1. Ba3Lu4O9 in R3, -0.75% uniaxial strain along [1-100]: GGA-PBEsol energy relative to the unstrained cell 0.448 meV/atom, uniaxial stress, positive in tension -1.207 GPa
2. AuCuV₆ in Pm-3, #200: LDA (remark: doubtful) density of states within about 0.2 eV of the Fermi level 1.722 states/eV per atom
3. Nb10SnPb in C2/m: WC (remark: doubtful: it includes the strain energy of another functional's geometry) energy of mixing from Nb5Sn and Nb5Pb in the Cmmm structure 0.598 meV/atom
4. TiNbGe2Si2 in C2: r²SCAN+rVV10+SOC density of states within about 0.2 eV of the Fermi level 0.277 states/eV per atom
5. Ag₃AuSeTe in R3, #146: M08-HX computed band gap 3.7 eV
6. ScHf2B6 in P6/mmm: LDA volume 10 Å³ per atom
7. Al₄AsNP₂ in Pm, #6: GFN1-xTB (tight binding) volume 19 Å³ per atom
8. Ti2NbSi2 in P4/mbm, -3% uniaxial strain along [110]: r²SCAN lowest optical phonon at the zone centre (negative if imaginary) 120.9 cm⁻¹
9. CoCuSn2 in I-4m2: PBEsol+SOC net moment 0.2 μB per atom
10. AgN₂P in I-42d, #122: LDA elastic constant C13 180.0 GPa, elastic constant C33 295.0 GPa, elastic constant C44 108.3 GPa, Poisson's ratio (Hill average) 0.323, longitudinal speed of sound in a polycrystal 7.142 km/s, transverse speed of sound in a polycrystal 3.652 km/s
11. AgLaO₂ in P6₃/mmc, #194: TPSSh computed smallest direct gap 3.961 eV
12. ordered CsCuTe₀.₇₅Se₀.₂₅ in Cm, #8, uniaxial [100] strain of -4.5%: GW (G0W0 from PBEsol) computed band gap 2.5 eV
13. ordered BaZn₂Al₀.₅Ga₀.₅Sn in Amm2, #38: GGA-PBEsol density of states within about 0.4 eV of the Fermi level 0.341 states/eV per atom, shear modulus (Hill average) 28.28 GPa, Young's modulus (Hill average) 72.08 GPa, highest zone-centre vibration of the computed cell 262.9 cm⁻¹, energy of mixing from BaZn2AlSn and BaZn2GaSn in the I4mm structure 0.519 meV/atom, Poisson's ratio (Hill average) 0.274
14. AuZn2AlTe4 in I-42m: PET-OMat-S (machine-learned potential) volume 30 Å³ per atom
15. AuIn3P2Te2 in P-4m2: r²SCAN+D3(BJ) (remark: doubtful: it includes the strain energy of another functional's geometry) energy of formation -0.3 eV per atom
16. La₂MgY in P4mm, #99, +0.8% biaxial strain parallel to (001): SCAN density of states within about 0.2 eV of the Fermi level 1.250 states/eV per atom, mean Fermi velocity 2.918 10⁵ m/s, energy relative to the unstrained cell 0.184 meV/atom, mean in-plane stress, positive in tension 0.203 GPa
17. InNi₂PdSb in P3m1, #156: GGA-PBEsol elastic constant C33 237.1 GPa, elastic constant C44 51.55 GPa, Poisson's ratio (Hill average) 0.339, longitudinal speed of sound in a polycrystal 4.685 km/s, transverse speed of sound in a polycrystal 2.312 km/s, elastic Debye temperature 306.0 K
18. BiInSb₂Se₂Te₄ in Pm, #6: HSE06+D3(BJ) computed band gap 0.5 eV
19. CoInIrLu in Imm2, #44: optB88-vdW computed band gap 0.0 eV
20. AuCr₂Ni₃Pd₂ in Fmmm, #69: r²SCAN energy of formation 0.0 eV per atom
21. ordered In₀.₆Ga₀.₄N in Imm2, #44: PET-MAD-S 1.6 (machine-learned potential) elastic Debye temperature 456.4 K
22. Cl₆CsInKSc in R3, #146: MACE-MPA-0 (machine-learned potential) shear modulus (Hill average) 6.21 GPa, Young's modulus (Hill average) 16.46 GPa, highest zone-centre vibration of the computed cell 254.3 cm⁻¹, energy of mixing from Cs2ScInCl6 and K2ScInCl6 in the R-3 structure 3.788 meV/atom, Poisson's ratio (Hill average) 0.326, longitudinal speed of sound in a polycrystal 2.986 km/s
23. NiRu3Cu8 in P-3m1: GGA-PBEsol energy of formation 0.1 eV per atom
24. ordered CdS₀.₄Se₀.₄Te₀.₂ in R3m, #160: GGA-PBEsol energy of formation -0.5 eV per atom
25. Cu₂GaS₄Sc in I-4, #82: HSE volume 20 Å³ per atom
26. K2ThCu2S4 in C2/m: HSE (remark: without LO-TO splitting) top optical phonon 308 cm⁻¹
27. CdPdPt in C2/m, #12: r²SCAN density 14.04 g/cm³, mean distance to the nearest neighbour 2.761 Å, lattice constant a 8.639 Å, lattice constant b 4.182 Å, lattice constant c 5.574 Å, β of the conventional cell 103.6 °
28. vanadium diantimonide in I4/mcm, #140, -2% biaxial strain parallel to (110): GGA-PBEsol density of states within about 0.2 eV of the Fermi level 0.788 states/eV per atom, energy relative to the unstrained cell 12.09 meV/atom, mean in-plane stress, positive in tension -5.261 GPa
29. ordered AlAs₀.₆Sb₀.₄ in R3m, #160: PBE0 computed band gap 2.0 eV
30. IrMoTa₂ in Fm-3m, #225: GGA-PBEsol volume 16 Å³ per atom
31. Au₃Cs₃P₂ in R-3m, #166: GGA-PBEsol (remark: without LO-TO splitting) top optical phonon 320 cm⁻¹
32. Hf2N2S in P63/mmc: GGA-PBEsol hole mass (harmonic mean over directions) 0.422 m_e, shear modulus (Hill average) 80.45 GPa, Young's modulus (Hill average) 210.7 GPa, elastic constant C11 304.2 GPa, elastic constant C12 172.4 GPa